Simulation summary

revTPSS predicts that Y$_{2}$Pt$_{3}$PdAl$_{2}$ (P3m1, no. 156) (-1.5% [0001] uniaxial strain) has a mean density of states in a window of roughly ±0.2 eV centred on E$_{F}$ of 0.531 states/eV per atom.

DFT-PBEsol gives Ba3W2O9 (R-3m) a calculated E$_{g}$ (direct) of 2.728 eV.

DFT-r2SCAN predicts that O4PdPtRb2 (Amm2, orthorhombic) (+2.4% biaxial strain in (100), no Poisson relaxation) has a calculated electronic band gap of 0.00 eV.

DFT-r2SCAN gives Pr2Fe2O3Se2 (I4/mmm) (+1.5% biaxial strain in the (001) plane) a net spin moment of 1.33 μ_B/atom.

DFT-r2SCAN predicts that Ga$_{2}$AlNSb$_{2}$ (P3m1, no. 156) has a heat of formation of 0.08 eV per atom.

DFT-r2SCAN predicts that CsKMoOF$_{5}$ (Imm2, no. 44) (under biaxial strain of +1% in the (010) plane) has a net spin moment of 0.11 μ_B/atom.

TPSS gives Rb$_{3}$MnO$_{4}$ (I-42m, no. 121) (remark: doubtful: it includes the strain energy of another functional's geometry) a heat of formation of -1.62 eV per atom.

SOGGA predicts that SrPdAs (P-6m2, no. 187) has a calculated electronic band gap of 0.00 eV.

HISS predicts that FeCo$_{2}$PtNi$_{4}$ (Pmmm, no. 47) has a mean density of states in a window of roughly ±0.2 eV centred on E$_{F}$ of 0.219 states/eV per atom, an electron spin polarization in an energy window around E$_{F}$ of -32.82 % and a highest spin moment of any atom of 3.430 μB.

DFT-PBEsol predicts that ordered Hf$_{0.5}$Zr$_{0.5}$O$_{2}$ (Pm, no. 6) (remark: doubtful) has a CBM effective mass of 1.19 m0.

PBEsol+SOC gives rutile VO2 (P42/mnm) (+1.12% shear strain between [110] and [001]) a mean density of states in a window of roughly ±0.2 eV centred on E$_{F}$ of 0.516 states/eV per atom, a highest spin moment of any atom of 1.029 μB and a largest magnitude of the atomic orbital moment μ$_{L}$ of 0.024 μB.

HSE06+D3 gives C$_{6}$H$_{5}$NO$_{3}$ (P2$_{1}$/m, no. 11) (pressurized to 4 GPa) a lattice parameter along the a axis of 6.517 Å, a lattice parameter b of 5.509 Å, a length of lattice vector c of 7.559 Å, a mass density of 1.851 g/cm^3, an average nearest-neighbour interatomic distance of 1.142 Å and a shortest bond length from C to its first coordination sphere of 1.075 Å.